Simulation summary

Sn₄Pd₃RhLa₂ (space group P4̄m2) by r2SCAN -> ω_p 4.07 eV, RMS Fermi velocity 4.81 ×10⁵ m/s, λ × ρ_0 15.2 ×10⁻¹⁶ Ω m², lowest free-carrier plasma energy 2.86 eV, max. plasma freq. 4.55 eV, electrical resistivity times electron mean free path (ρ·λ) for transport along the best axis 11.9 ×10⁻¹⁶ Ω m²
Sn₄Cu₃NiSr₂ (space group P4̄m2) by r2SCAN -> ω_p 4.91 eV, RMS Fermi velocity 6.84 ×10⁵ m/s, λ × ρ_0 14.7 ×10⁻¹⁶ Ω m², lowest free-carrier plasma energy 2.79 eV, max. plasma freq. 5.67 eV, electrical resistivity times electron mean free path (ρ·λ) for transport along the best axis 11.2 ×10⁻¹⁶ Ω m²
AlFe₄Zr (space group F4̄3m) by r2SCAN -> ω_p 3.16 eV, RMS Fermi velocity 2.57 ×10⁵ m/s, λ × ρ_0 15.1 ×10⁻¹⁶ Ω m², spin polarization of the current 48 %
Zn₂Au₈Y (space group C2/m) by r2SCAN -> ω_p 4.73 eV, RMS Fermi velocity 8.57 ×10⁵ m/s, λ × ρ_0 19.8 ×10⁻¹⁶ Ω m², lowest free-carrier plasma energy 4.40 eV, max. plasma freq. 5.01 eV, electrical resistivity times electron mean free path (ρ·λ) for transport along the best axis 18.1 ×10⁻¹⁶ Ω m²
ThMnRbS₃ (space group Cmcm) by r²SCAN+rVV10 -> ω_p 1.23 eV, RMS Fermi velocity 2.77 ×10⁵ m/s, λ × ρ_0 101 ×10⁻¹⁶ Ω m², lowest free-carrier plasma energy 0.25 eV, max. plasma freq. 1.90 eV, electrical resistivity times electron mean free path (ρ·λ) for transport along the best axis 48.0 ×10⁻¹⁶ Ω m²
Sr4CaGe3 (space group I4/mcm) by r2SCAN -> ω_p 0.46 eV, RMS Fermi velocity 2.04 ×10⁵ m/s, λ × ρ_0 703 ×10⁻¹⁶ Ω m²
Mn₃Cr₂V₄ (space group P3̄m1) by r2SCAN -> ω_p 2.93 eV, RMS Fermi velocity 3.27 ×10⁵ m/s, λ × ρ_0 21.9 ×10⁻¹⁶ Ω m², lowest free-carrier plasma energy 1.48 eV, max. plasma freq. 3.43 eV, electrical resistivity times electron mean free path (ρ·λ) for transport along the best axis 16.0 ×10⁻¹⁶ Ω m²
Ni₅Ca₂Sb₃ (space group Cmc2₁) by r2SCAN -> ω_p 2.88 eV, RMS Fermi velocity 3.38 ×10⁵ m/s, λ × ρ_0 20.9 ×10⁻¹⁶ Ω m², lowest free-carrier plasma energy 1.53 eV, max. plasma freq. 4.28 eV, electrical resistivity times electron mean free path (ρ·λ) for transport along the best axis 9.91 ×10⁻¹⁶ Ω m²
Ce₅N₄F (space group C2/m) by r2SCAN -> ω_p 3.02 eV, RMS Fermi velocity 3.35 ×10⁵ m/s, λ × ρ_0 22.1 ×10⁻¹⁶ Ω m², lowest free-carrier plasma energy 2.31 eV, max. plasma freq. 3.37 eV, electrical resistivity times electron mean free path (ρ·λ) for transport along the best axis 18.0 ×10⁻¹⁶ Ω m²
Zn₄Mg (space group Cmcm) by r2SCAN -> ω_p 7.12 eV, RMS Fermi velocity 11.7 ×10⁵ m/s, λ × ρ_0 11.9 ×10⁻¹⁶ Ω m², lowest free-carrier plasma energy 5.69 eV, max. plasma freq. 7.85 eV, electrical resistivity times electron mean free path (ρ·λ) for transport along the best axis 10.2 ×10⁻¹⁶ Ω m²
Mn₂LaSiC (space group Cmcm) by r2SCAN -> ω_p 1.64 eV, RMS Fermi velocity 2.03 ×10⁵ m/s, λ × ρ_0 40.9 ×10⁻¹⁶ Ω m², lowest free-carrier plasma energy 0.98 eV, max. plasma freq. 2.25 eV, electrical resistivity times electron mean free path (ρ·λ) for transport along the best axis 23.8 ×10⁻¹⁶ Ω m²
La5Ag5Zn2 (space group C2/m) by r2SCAN -> ω_p 2.47 eV, RMS Fermi velocity 2.68 ×10⁵ m/s, λ × ρ_0 23.7 ×10⁻¹⁶ Ω m², lowest free-carrier plasma energy 1.90 eV, max. plasma freq. 3.05 eV, electrical resistivity times electron mean free path (ρ·λ) for transport along the best axis 17.2 ×10⁻¹⁶ Ω m²
AlZrPd₂ (space group R3̄m) by r2SCAN -> ω_p 5.21 eV, RMS Fermi velocity 5.76 ×10⁵ m/s, λ × ρ_0 10.8 ×10⁻¹⁶ Ω m²
AuPtNi₂ (space group P4/nmm) by r2SCAN -> ω_p 5.80 eV, RMS Fermi velocity 4.57 ×10⁵ m/s, λ × ρ_0 8.96 ×10⁻¹⁶ Ω m², lowest free-carrier plasma energy 5.26 eV, max. plasma freq. 6.06 eV, electrical resistivity times electron mean free path (ρ·λ) for transport along the best axis 7.76 ×10⁻¹⁶ Ω m²
Sn2SbSe3 (space group Immm) by r²SCAN+rVV10 -> ω_p 4.36 eV, RMS Fermi velocity 7.77 ×10⁵ m/s, λ × ρ_0 22.0 ×10⁻¹⁶ Ω m², lowest free-carrier plasma energy 3.00 eV, max. plasma freq. 5.21 eV, electrical resistivity times electron mean free path (ρ·λ) for transport along the best axis 17.8 ×10⁻¹⁶ Ω m²
Al₂GaNi₃ (space group P4/mmm) by r2SCAN -> ω_p 6.85 eV, RMS Fermi velocity 7.30 ×10⁵ m/s, λ × ρ_0 7.81 ×10⁻¹⁶ Ω m², lowest free-carrier plasma energy 6.56 eV, max. plasma freq. 7.00 eV, electrical resistivity times electron mean free path (ρ·λ) for transport along the best axis 7.49 ×10⁻¹⁶ Ω m²
RhMoNb₂ (space group P4/mmm) by r2SCAN -> ω_p 5.14 eV, RMS Fermi velocity 4.62 ×10⁵ m/s, λ × ρ_0 9.23 ×10⁻¹⁶ Ω m², lowest free-carrier plasma energy 5.10 eV, max. plasma freq. 5.15 eV, electrical resistivity times electron mean free path (ρ·λ) for transport along the best axis 8.96 ×10⁻¹⁶ Ω m²
NiHf₃Si₃ (space group C2/m) by r2SCAN -> ω_p 2.61 eV, RMS Fermi velocity 3.35 ×10⁵ m/s, λ × ρ_0 25.6 ×10⁻¹⁶ Ω m², lowest free-carrier plasma energy 2.44 eV, max. plasma freq. 2.86 eV, electrical resistivity times electron mean free path (ρ·λ) for transport along the best axis 23.5 ×10⁻¹⁶ Ω m²
Al₂Ir₂MnTi₂Mg (space group P4̄m2) by r2SCAN -> ω_p 1.45 eV, RMS Fermi velocity 2.19 ×10⁵ m/s, λ × ρ_0 53.5 ×10⁻¹⁶ Ω m², lowest free-carrier plasma energy 1.28 eV, max. plasma freq. 1.53 eV, electrical resistivity times electron mean free path (ρ·λ) for transport along the best axis 48.4 ×10⁻¹⁶ Ω m²
Ga₄AuSe₇ (space group Pmn2₁) by r²SCAN+rVV10 -> ω_p 2.03 eV, RMS Fermi velocity 3.47 ×10⁵ m/s, λ × ρ_0 43.6 ×10⁻¹⁶ Ω m², lowest free-carrier plasma energy 0.37 eV, max. plasma freq. 3.47 eV, electrical resistivity times electron mean free path (ρ·λ) for transport along the best axis 15.1 ×10⁻¹⁶ Ω m²
Fe2Ni5Rh (space group Pbam) by r2SCAN -> ω_p 5.03 eV, RMS Fermi velocity 5.07 ×10⁵ m/s, λ × ρ_0 12.5 ×10⁻¹⁶ Ω m², lowest free-carrier plasma energy 4.57 eV, max. plasma freq. 5.33 eV, electrical resistivity times electron mean free path (ρ·λ) for transport along the best axis 11.0 ×10⁻¹⁶ Ω m²
CuPd₂Ba₆ (space group C2/m) by r²SCAN+rVV10 -> ω_p 2.40 eV, RMS Fermi velocity 3.62 ×10⁵ m/s, λ × ρ_0 32.5 ×10⁻¹⁶ Ω m², lowest free-carrier plasma energy 2.34 eV, max. plasma freq. 2.45 eV, electrical resistivity times electron mean free path (ρ·λ) for transport along the best axis 31.6 ×10⁻¹⁶ Ω m²
Y2Sc4C3Bi3 (space group C2/c) by r2SCAN -> ω_p 2.99 eV, RMS Fermi velocity 4.76 ×10⁵ m/s, λ × ρ_0 31.1 ×10⁻¹⁶ Ω m², lowest free-carrier plasma energy 0.86 eV, max. plasma freq. 3.67 eV, electrical resistivity times electron mean free path (ρ·λ) for transport along the best axis 21.4 ×10⁻¹⁶ Ω m²
Sn₂Zr₂Sc (space group P4/mbm) by r2SCAN -> ω_p 2.05 eV, RMS Fermi velocity 2.61 ×10⁵ m/s, λ × ρ_0 32.2 ×10⁻¹⁶ Ω m², lowest free-carrier plasma energy 1.69 eV, max. plasma freq. 2.63 eV, electrical resistivity times electron mean free path (ρ·λ) for transport along the best axis 18.6 ×10⁻¹⁶ Ω m²